* MgVP2O7 (P-1): r2SCAN+U avg. spin mag. moment per V (own + induced) 3 μ_B
* CsCr3V2Se8 (C2/m): r2SCAN avg. spin mag. moment per V (own + induced) 2 μ_B
* LaCuMgFeO6 (Pc): r2SCAN+U avg. spin mag. moment per Fe (own + induced) 4 μ_B
* NaSr2CrF8 (P21/c): r2SCAN+U avg. spin mag. moment per Cr (own + induced) 3 μ_B
* Ta5Cr (C2/m): r2SCAN avg. spin mag. moment per Cr (own + induced) 0.41 μ_B
* VNiPt2 (I4/mmm): r2SCAN avg. spin mag. moment per V (own + induced) 0.61 μ_B
* CaCuP2O7 (P-1): r2SCAN+U avg. spin mag. moment per Cu (own + induced) 1 μ_B
* NiCoCrO4 (P41): r2SCAN avg. spin mag. moment per Ni (own + induced) 1.9 μ_B, avg. spin mag. moment per Cr (own + induced) 2.9 μ_B